| Crystal | Case | Method | Mean Bader charge of Be [e] | Mean Bader charge of Zn [e] | Mean Bader charge of O [e] |
|---|---|---|---|---|---|
| sphalerite-type BeO with Zn occupying 4.17% of the cation sublattice | zero external stress, random alloy modelled by one Be46Zn2O48 SQS | r2SCAN+rVV10 | 1.75 | 1.28 | -1.74 |